First-principles data

Compound & Symmetry & Case & Functional & Remark & Highest-frequency Γ mode without LO–TO splitting [cm-1] \\
\hline
SrPbHf$_{2}$O$_{6}$ & Imm2 & -2% uniaxial strain along [001] & PBEsol & without LO-TO splitting & 808 \\